- orthorhombic intermetallic Cu<sub>3</sub>Sn [Pmmn, no. 59], brittle cleavage parallel to the (010) crystallographic plane, D0a structure, axes b < c < a, cut between atomic planes 2.14 Å apart, with Cu and Sn outermost on both sides: PBEsol on rescaled r2SCAN geometries (remark: not checked against measurements) relaxed work of separation (both faces together, in the 1×1 cell) 2.29 J/m², rigid work of separation (both faces together, unrelaxed) 2.43 J/m², peak traction (in rigid separation, estimated at r2SCAN's peak opening) 18.4 GPa
- rhombohedral platinum cobalt oxide (PtCoO<sub>2</sub>) [R-3m, no. 166], brittle cleavage parallel to the (0001) crystallographic plane, delafossite structure, cut between atomic planes 2.00 Å apart, with O outermost on one side and Pt on the other: PBEsol on rescaled r2SCAN geometries (remark: not checked against measurements) relaxed work of separation (both faces together, in the 1×1 cell) 4.14 J/m², rigid work of separation (both faces together, unrelaxed) 4.32 J/m², peak traction (in rigid separation, estimated at r2SCAN's peak opening) 42.2 GPa
- cubic Rh [Fm-3m, no. 225], decohesion at a (111) layer of interstitial hydrogen atoms, 15.99 H per nm² or 1 per primitive cell of the plane, neutral cell, cut between atomic planes 2.19 Å apart: PBEsol on rescaled r2SCAN geometries (remark: not checked against measurements) relaxed work of separation (both faces together) 3.02 J/m²
- cubic tantalum nitride (TaN) [Fm-3m, no. 225], brittle cleavage parallel to the (111) crystallographic plane, cut between atomic planes 1.27 Å apart, with Ta outermost on one side and N on the other: RPBE on rescaled r2SCAN geometries (remark: not checked against measurements; in r2SCAN the structure is unstable, or nearly so, even before it's strained; may depend on the slab's thickness; the slab may have begun to change phase, so it may depend on the thickness; the clean faces are a reconstruction, which may need heat to form; the slab has begun to turn into another phase) relaxed work of separation (both faces together, in the 1×1 cell) 2.25 J/m²
- cubic Cu [Fm-3m, no. 225], cleavage fracture on a (111) plane decorated with Bi_Cu substitutional defects, 6.03 Bi per nm² or 1 per 3 primitive cells of the plane, neutral cell, cut between atomic planes 2.06 Å apart: RPBE on rescaled r2SCAN geometries (remark: not checked against measurements; the guests by themselves already part the crystal) relaxed work of separation (both faces together) 0.588 J/m²
- hexagonal Ru [P6<sub>3</sub>/mmc, no. 194], cleavage fracture on a (0001) plane decorated with Rh_Ru substitutional defects, 3.95 Rh per nm² or 1 per 4 primitive cells of the plane, neutral cell, cut between atomic planes 2.13 Å apart: PBEsol on rescaled r2SCAN geometries (remark: not checked against measurements) relaxed work of separation (both faces together) 5.90 J/m²
- tetragonal Bi<sub>2</sub>O<sub>2</sub>Se [I4/mmm, no. 139], brittle cleavage parallel to the (101) crystallographic plane, anti-ThCr2Si2-type structure, cut between atomic planes 1.10 Å apart, with Bi outermost on both sides: r2SCAN+rVV10 on r2SCAN geometries (remark: not checked against measurements) relaxed work of separation (both faces together, in the 1×1 cell) 1.337 J/m², rigid work of separation (both faces together, unrelaxed) 2.10 J/m², peak traction (in rigid separation, estimated at r2SCAN's peak opening) 11.5 GPa
- Pd2Al3 [P-3m1], cleavage on the (10-10) plane, D513 structure, cut between atomic planes 1.22 Å apart, with Al outermost on one side and Pd and Al on the other: DFT-r2SCAN (remark: not checked against measurements) relaxed work of separation (both faces together, in the 1×1 cell) 3.12 J/m², rigid work of separation (both faces together, unrelaxed) 3.40 J/m², peak traction (in rigid separation) 20.5 GPa, opening at the peak traction 0.6 Å, rigid work of separation per broken bond 0.46 eV
- cubic lead selenide (PbSe) [Fm-3m, no. 225], brittle cleavage parallel to the (111) crystallographic plane, with a stepped cut in a cell of 4.37 × 7.57 Å: HSE06 on r2SCAN geometries (remark: not checked against measurements; may depend on the slab's thickness) relaxed work of separation (both faces together, for the lowest structure found in r2SCAN) 0.659 J/m²